At the PET-MAD-S 1.6 (machine-learned potential) level, ordered RbTa₀.₅Nb₀.₅O₃ (space group Imm2, orthorhombic) (+2.25% shear strain between [010] and [100]) shows an energy relative to the unstrained structure of 2.111 meV per atom and a shearing stress of 2.206 GPa.

According to MACE-MPA-0 (machine-learned potential), MoRuCo (space group Amm2) (-1% biaxial strain in the (001) plane) has an energy relative to the unstrained structure of 3.941 meV per atom and a half-trace of the in-plane stress tensor (compression negative) of -4.794 GPa.

At the PET-OMAD-S (machine-learned potential) level, Al₂Ti₅C₃ MAX phase (+1% uniaxial strain along [11-20]) shows an energy relative to the unstrained structure of 1.048 meV per atom and a σ_uniaxial (tensile > 0) of 2.600 GPa.

At the PET-OMAD-S (machine-learned potential) level, Li3PO4 (space group Pnma) (+3% biaxial strain in the (010) plane) shows an energy relative to the unstrained structure of 6.073 meV per atom and a half-trace of the in-plane stress tensor (compression negative) of 3.288 GPa.